With HSE06 hybrid DFT, we obtain for RaTlNaO3 [C2/c, monoclinic] a calculated bandgap energy of 2.24 eV. With r2SCAN meta-GGA, we obtain for Au2Ca6P [P21/c, monoclinic] a calculated bandgap energy of 0.00 eV.